First-principles data

When Al2TeSe4 (I4/m) is calculated with PBEsol+D3(BJ), the shear modulus (VRH average) is 28.41 GPa, the aggregate Young's modulus Y (VRH) is 67.29 GPa, the elastic constant C11 is 74.22 GPa, the elastic constant C12 is 6.86 GPa, the elastic constant C13 is 14.77 GPa and the elastic constant C33 is 104.9 GPa.
We ran MACE-MPA-0 (machine-learned potential) on Zn3Cd2S2Se3 (Imm2) and found that its shear modulus (VRH average) is 19.96 GPa, its aggregate Young's modulus Y (VRH) is 53.18 GPa, its ν (Hill average) is 0.333, its longitudinal sound speed in the polycrystalline material is 4.036 km s⁻¹, its polycrystalline shear wave velocity is 2.022 km s⁻¹ and its Debye temperature derived from elastic moduli is 232.3 K.
When TaLaCa2O6 (C2/m) is calculated with MACE-MPA-0 (machine-learned potential), the shear modulus (VRH average) is 50.46 GPa, the aggregate Young's modulus Y (VRH) is 133.7 GPa, the ν (Hill average) is 0.325, the longitudinal sound speed in the polycrystalline material is 5.879 km s⁻¹, the polycrystalline shear wave velocity is 2.995 km s⁻¹ and the Debye temperature derived from elastic moduli is 408.4 K.
We ran PET-OMat-S (machine-learned potential) on MoMnTi (Imma) and found that its shear modulus (VRH average) is 51.99 GPa, its aggregate Young's modulus Y (VRH) is 142.8 GPa, its ν (Hill average) is 0.374, its longitudinal sound speed in the polycrystalline material is 5.900 km s⁻¹, its polycrystalline shear wave velocity is 2.649 km s⁻¹ and its Debye temperature derived from elastic moduli is 361.9 K.
We ran DFT (PBEsol) on Ba2AgO2F (R-3m) and found that its shear modulus (VRH average) is 12.82 GPa, its aggregate Young's modulus Y (VRH) is 35.47 GPa, its elastic constant C11 is 78.72 GPa, its elastic constant C12 is 51.91 GPa and its elastic constant C13 is 39.26 GPa.
We ran PET-OMat-S (machine-learned potential) on Mo2Nb3N5 (P-6m2) and found that its shear modulus (VRH average) is 175.9 GPa, its aggregate Young's modulus Y (VRH) is 446.7 GPa, its elastic constant C11 is 553.0 GPa, its elastic constant C12 is 189.7 GPa, its elastic constant C13 is 189.2 GPa and its elastic constant C33 is 681.6 GPa.
We ran DFT (PBEsol) on Li2RbPBr6 (R-3) and found that its shear modulus (VRH average) is 7.52 GPa, its aggregate Young's modulus Y (VRH) is 19.10 GPa, its elastic constant C11 is 33.48 GPa, its elastic constant C12 is 9.79 GPa and its elastic constant C13 is 5.73 GPa.
We ran r2SCAN meta-GGA on monoclinic BaCO3 and found that its shear modulus (VRH average) is 21.28 GPa, its aggregate Young's modulus Y (VRH) is 55.93 GPa, its ν (Hill average) is 0.314, its longitudinal sound speed in the polycrystalline material is 4.330 km s⁻¹ and its polycrystalline shear wave velocity is 2.253 km s⁻¹.
We ran MACE-MPA-0 (machine-learned potential) on ordered Sn0.1Ge0.9 (R3m) and found that its shear modulus (VRH average) is 35.20 GPa, its aggregate Young's modulus Y (VRH) is 90.17 GPa, its elastic constant C11 is 120.2 GPa, its elastic constant C12 is 44.60 GPa, its elastic constant C13 is 39.19 GPa and its elastic constant C33 is 130.9 GPa.
When Ba2PSbO6 (Fm-3m) is calculated with SevenNet-l3i5+D3(BJ) (machine-learned potential), the shear modulus (VRH average) is 56.24 GPa, the aggregate Young's modulus Y (VRH) is 148.2 GPa, the ν (Hill average) is 0.318, the longitudinal sound speed in the polycrystalline material is 5.664 km s⁻¹, the polycrystalline shear wave velocity is 2.925 km s⁻¹ and the Debye temperature derived from elastic moduli is 412.3 K.
We ran PET-MAD-S 1.6 (machine-learned potential) on ordered Mg0.75Hg0.25O (C2/m) and found that its shear modulus (VRH average) is 60.83 GPa, its aggregate Young's modulus Y (VRH) is 159.0 GPa, its ν (Hill average) is 0.307, its longitudinal sound speed in the polycrystalline material is 5.779 km s⁻¹, its polycrystalline shear wave velocity is 3.051 km s⁻¹ and its Debye temperature derived from elastic moduli is 460.5 K.
We ran DFT (PBEsol) on SrMg2P2 (P-3m1) and found that its shear modulus (VRH average) is 42.76 GPa, its aggregate Young's modulus Y (VRH) is 102.8 GPa, its elastic constant C11 is 115.0 GPa, its elastic constant C12 is 35.11 GPa and its elastic constant C13 is 29.55 GPa.
When CuScY (P4/nmm) is calculated with MACE-MPA-0 (machine-learned potential), the shear modulus (VRH average) is 21.60 GPa, the aggregate Young's modulus Y (VRH) is 58.79 GPa, the elastic constant C11 is 84.30 GPa, the elastic constant C12 is 61.31 GPa, the elastic constant C13 is 59.88 GPa and the elastic constant C33 is 104.7 GPa.
When Zn2La3Ba (P4mm) is calculated with HSE06 hybrid DFT, the shear modulus (VRH average) is 19.00 GPa, the aggregate Young's modulus Y (VRH) is 46.61 GPa, the elastic constant C11 is 57.14 GPa, the elastic constant C12 is 21.33 GPa, the elastic constant C13 is 15.25 GPa and the elastic constant C33 is 41.98 GPa.
When Sn2CSi5 (Cmm2) is calculated with DFT (PBEsol), the shear modulus (VRH average) is 43.53 GPa, the aggregate Young's modulus Y (VRH) is 111.9 GPa, the ν (Hill average) is 0.285, the empirically estimated Vickers hardness is 6.574 GPa, the longitudinal sound speed in the polycrystalline material is 6.013 km s⁻¹ and the polycrystalline shear wave velocity is 3.295 km s⁻¹.
When Ti4CSb2P (P-3m1) is calculated with PET-OMat-S (machine-learned potential), the shear modulus (VRH average) is 65.06 GPa, the aggregate Young's modulus Y (VRH) is 166.6 GPa, the elastic constant C11 is 191.1 GPa, the elastic constant C12 is 88.99 GPa, the elastic constant C13 is 96.75 GPa and the elastic constant C33 is 189.3 GPa.